First-principles data

With DFT (r2SCAN), we obtain for NbMn4P2 (#136) a Curie-Weiss temperature θCW of -846 K.

Calculations on YSe3 (Cmcm) with r2SCAN+rVV10 yield a luminous transmittance of a 10 nm thick film of 56 %.

With DFT (r2SCAN), we obtain for the neutral point defect v_Au in auricupride (Cu3Au) (Au-rich) (remark: ends as Cu on Au's site, 4.6 Å from a vacancy of Cu) a formation energy of 1.12 eV.

With DFT (r2SCAN), we obtain for CuAlAsO (#129) a luminous transmittance of a 10 nm thick film of 26 %.

With DFT (r2SCAN), we obtain for CePt2B (#180) a mean Bader charge on cerium atoms of 1.67 e, a mean Bader charge on platinum atoms of -0.95 e and a mean Bader charge on boron atoms of 0.23 e.

Calculations on 2H-silver gallium oxide with r2SCAN + spin-orbit coupling (remark: The undoped crystal's own electrons and holes change the coefficient by 10 μV/K or more up to 10¹⁸ per cm³ at 900 K, and the second set's often at heavier doping and lower temperature too. Those values hang on the gap, and on giving electrons and holes the same relaxation time. r2SCAN usually makes a gap too narrow. HSE06 gives these bands a gap of 2.05 eV) yield an intrinsic a-axis thermopower at 600 K of -420 uV/K and a Sc (undoped, 600 K) of -708 uV/K.

Calculations on the point defect Fe_Hf in amorphous HfO2 (mean over sites) with hybrid DFT (HSE06) (remark: this method failed its lab check; a learned potential made the glass; often metastable) yield a trap level Et − Ev (2-/3-) of 5.54 eV and a trap depth Ec − Et (2-/3-) of 0.08 eV.

With r2SCAN+rVV10 shifted to the HSE06 gap, we obtain for GeNbSe4 (#4) a n(589 nm, E ⊥ ab) of 2.99, a real part of the refractive index for E ∥ b at 589 nm of 3.43 and a refractive index along the a axis at 589 nm of 3.96.

With DFT (r2SCAN), we obtain for the 197Au Mössbauer spectrum of Sc4Mg3Au (P4/mmm) a nuclear quadrupole splitting of Au of -1.51 mm/s, an electric field gradient Vzz at Au of -14.3 ×10²¹ V/m² and an Au quadrupolar asymmetry parameter ηQ of 0.00.

With r2SCAN+rVV10 with HSE06 band edges, we obtain for a tetragonal CdZnTe2(001) [zincblende (100)]/cubic InAs(100) heterostructure, lattice match 3 (remark: not checked against measurements) a band offset VBM(CdZnTe2) − VBM(InAs) of 0.08 eV.

With hybrid DFT (HSE06), we obtain for the point defect Ir_Ge in zinc-blende GeSi (#216) a trap level Et − Ev (1+/0) of 0.49 eV, a trap depth Ec − Et (1+/0) of 0.61 eV, a trap level Et − Ev (0/1-) of 0.70 eV and a trap depth Ec − Et (0/1-) of 0.40 eV.

Calculations on CeGeOS2 (#11) with DFT (r2SCAN) yield a convex hull distance ΔE_hull of 46 meV per atom, an E_coh per atom of 5.18 eV per atom, a density of states at the Fermi level of 0.21 per eV per atom, a band-structure Sommerfeld coefficient γ_band of 2.45 mJ/(mol K²) and a mass per unit volume of 5.30 g/cm3.